First-principles data

Formula  Symmetry  Case  Method  Remark  Result
clean Mo(110) surface  -  tricarbonyl(cycloheptatriene)molybdenum adsorbed on a full inhibitor layer of ethanol (bound by EtOH → C2H5O* + ½ H2; 5.9 per nm²), 1.54 nm² cell  r2SCAN+rVV10  not checked against measurements; it binds more strongly between the inhibitors  adsorption energy for molecular (undissociated) adsorption, negative if favourable -0.57 eV
gas-phase reaction VF⁻ → V⁻ + F  -  -  ωB97M-V//ωB97X-D3(BJ)  not checked against measurements  energy of dissociation at 0 K 6.04 eV
β-trisilicon tetranitride  P6_3/m  complex of hydrogen at an interstitial site and a vacant nitrogen site, in its lowest form at each charge  HSE06 hybrid DFT  not checked against measurements  change in defect formation energy at -1.5% volumetric strain under hydrostatic deformation, charge state +2, Fermi level at the VBM 70 meV; change in defect formation energy at +1.5% volumetric strain under hydrostatic deformation, charge state +2, Fermi level at the VBM -82 meV; change in defect formation energy at -2% biaxial strain in the (001) plane for charge state +2, with the Fermi level at the VBM 218 meV; change in defect formation energy at -1% strain under uniaxial stress along [100] for charge state +2, most favorable orientation, Fermi level at the VBM 15 meV; change in defect formation energy at +1% strain under uniaxial stress along [100] for charge state +2, most favorable orientation, Fermi level at the VBM -63 meV
zinc-blende GeSi  F-43m  complex of hydrogen at an interstitial site and a vacant silicon site, an ordered alloy, charge -1, spin 1, about C3v symmetry, nucleus: Ge with 4 Si at 2.40 Å, 4.06 Å from the atom with the most spin, mean of 3 alike  HSE06 hybrid DFT  the isotropic part lacks core polarization  a_iso(⁷³Ge) -3.78 MHz; ⁷³Ge axial hyperfine parameter b (defined by A∥ = a + 2b) -0.74 MHz